Calculated properties

With HSE, we obtain for Al<sub>2</sub>LuO<sub>6</sub>Sc in No. 121 a calculated band gap of 4.8 eV.